Crystal  Symmetry  Case  Functional  Theoretical electronic band gap [eV]  experiment
B6P  R-3m  -  HSE06@PBE  3.21  band gap 3.3 eV (300 K, indirect)
TiTaC2  P4/mmm, #123  uniaxial strain ε = +2% along [100]  WC  0.00  -
W3Mn3B4  Amm2, #38  uniaxial strain ε = +2% along [001]  optB86b-vdW  0.00  -
PbSnPSb  R3m, #160  -  PBEsol0  1.35  -
Ba2NaReO6  Fm-3m, #225  keeping the Ba2InReO6 lattice  PBE  2.02  -
RhCuAl4  I422  -1% uniaxial strain along [110]  PBE  0.00  -
Co3Pd  Imm2, #44  uniaxial strain ε = -2% along [100]  PBEsol  0.00  -
ZrTe2  P-3m1, #164  -  HSE06+SOC  0.00  -